First-principles data

compound, symmetry, case, functional, d_min(B–B) [Å]
Zn8BS9, Cm, close pair, r2SCAN, 4.439
Ag2BC11F10, Cm, middle pair, r2SCAN+D3(BJ), 2.706
Zr10Mo10B2C13, P-1, close pair, r2SCAN, 3.097